Simulation summary

We ran hybrid DFT (HSE06) on near-interface N_O in an a-Al₂O₃/a-InGaZn₄O₇ stack (5.2 Å from interface 1 in a-Al₂O₃, coordinated by 3 Al) (remark: one site in one model) and found that its spin-only total magnetic moment of the supercell, charge state 0 is 1 μB, its distance from the N atom to its nearest bonded neighbor, Al, in the 0 charge state is 1.858 angstrom, its intrinsic atomic orbital (IAO) partial charge of N in charge state 0 is -0.77 e and its peak single-atom spin from Hirshfeld population analysis, on N, in the 0 charge state is 0.69 μB.
We ran hybrid DFT (HSE06) on a Si dangling bond (backed by two Si and one O) with added O near the interface of SiO2 on Si0.75Ge0.25(001) strained to Si (depth in Si₀.₇₅Ge₀.₂₅ = 0.8 Å, relative to interface 2) (remark: one site in one model; the passivant also bonds to other atoms) and found that its spin-only total magnetic moment of the supercell, charge state -1 is 0.00 μB, its distance from the O atom to its nearest bonded neighbor, Si, in the -1 charge state is 1.638 angstrom and its intrinsic atomic orbital (IAO) partial charge of O in charge state -1 is -0.91 e.
When C substituting for Si near the interface of nitrided SiO₂ with 4H-SiC(11-20) (d = 2.3 Å into 4H-SiC (interface 1), bonds to 3 C + 1 N) is calculated with hybrid DFT (HSE06) (remark: one site in one model), the spin-only total magnetic moment of the supercell, charge state -1 is 1 μB, the minimum bond length at the C atom (C–C bond), charge state -1 is 1.554 angstrom, the intrinsic atomic orbital (IAO) partial charge of C in charge state -1 is 0.01 e and the peak single-atom spin from Hirshfeld population analysis, on C, in the -1 charge state is 0.47 μB.
We ran HSE06-D3(BJ) on r²SCAN+rVV10 geometries on one S atom on suspended monolayer hexagonal BN with a tetravacancy of one N and its three bonded neighbours (atom at the site where it lands) (remark: bonds of the sheet break open) and found that its M_tot (spin) is 0.00 μB, its magnitude of the largest atomic moment opposing the main one, in its PAW sphere is 0.56 μB, its largest per-atom magnetic moment, absolute size within its PAW sphere is 0.57 μB and its computed gap between the highest occupied and lowest unoccupied states at Γ for a sheet supercell of 68 atoms is 1.45 eV.
We ran hybrid DFT (HSE06) on an adatom of vanadium on free-standing monolayer 2H-WS2 (remark: such sites, shapes and spins missed their lab check) and found that its M_tot (spin only, q = +2) is 3 μB, its d(V–S) to the nearest neighbour at q = +2 is 2.41 angstrom, its height of the V atom above the outermost atomic plane (q = +2) is 1.54 angstrom, its Bader charge of the V atom in charge state +2 is 1.35 e, its M_tot (spin only, q = +1) is 4 μB and its d(V–S) to the nearest neighbour at q = +1 is 2.42 angstrom.
When V_In with 2 added H near the a-HfO₂/a-In₂O₃ interface (a-In₂O₃ side of interface 1, d = 0.8 Å) is calculated with hybrid DFT (HSE06) (remark: one site in one model), the spin-only total magnetic moment of the supercell, charge state +4 is 1 μB and the peak single-atom spin from Hirshfeld population analysis, on O, in the +4 charge state is 0.49 μB.
When O vacancy in the vicinity of the a-Al₂O₃/a-ZrO₂ interface (0.1 Å deep in the a-Al₂O₃ layer measured from interface 1, bonded to 2 Al and 1 Zr) is calculated with hybrid DFT (HSE06) (remark: one site in one model), the spin-only total magnetic moment of the supercell, charge state +2 is 0.00 μB and the shortest Al-Al distance across the vacancy in charge state +2 is 2.62 angstrom.
We ran hybrid DFT (HSE06) on a Si vacancy defect near the (001) Si/Si₂N₂O interface (0.9 Å on the Si side of interface 1, site with 2 N and 2 Si bonded neighbours) (remark: one site in one model; the carrier is trapped on other atoms nearby; its rebonding leaves an atom further out short of a bond) and found that its spin-only total magnetic moment of the supercell, charge state -1 is 1 μB, its shortest N–Si separation across the vacancy, charge state -1 is 1.78 angstrom and its peak single-atom spin from Hirshfeld population analysis, on Si, in the -1 charge state is 0.35 μB.